First-principles data

Q: What does HISS give for interstitial H near the interface between nitrided SiO2 and the polar faces of 4H-SiC (3.5 Å into the amorphous SiO2 from interface 1, the Si face, (0001), of 4H-SiC against nitrided SiO2, bonded to 1 C at charge +1, bonded to 1 Si at charge -1) (remark: one site in one model; shallow levels aren't counted; its depth differs with its charge)?
A: The favoured charge state with the Fermi energy at the 4H-SiC VBM is 1 e and the equilibrium charge state at EF = EC in 4H-SiC is -1 e.